CuBaSi(100) surface in No. 129, 4.2-Å-thick slab
functional: DFT (PBEsol)
calculated band gap: 0.0 eV

AuNb(100) surface in No. 67, 3.6-Å-thick slab
functional: HSEsol+SOC
calculated band gap: 0.0 eV

SnZn2GeS6 in No. 146
functional: PBE0-1/3
calculated band gap: 3.3 eV

CaFeO2Cl in C2/m, (100) surface, 14.1 Å film
functional: r2SCAN meta-GGA
remark: not the ground state
calculated band gap: 0.4 eV